Crystal & System & Functional & Remark & Shortest distance from the molecule's H to an inhibitor's O [Å] & Vertical distance of the precursor's Ru above the undisturbed layer's highest heavy atom [Å] & net Bader charge of the adsorbed molecule [e] \\
\hline
amorphous HfO2 with 6.7 OH per nm² & tricarbonyl(trimethylenemethane)ruthenium adsorbed on a full inhibitor layer of acetic acid (bound by AcOH + OH* → C2H3O2* + H2O; 6.7 per nm²), less one molecule per cell,, 1.19 nm² cell & r2SCAN+rVV10 & one patch of a glass that a learned potential made & 2.38 & 2.1 & 0.00 \\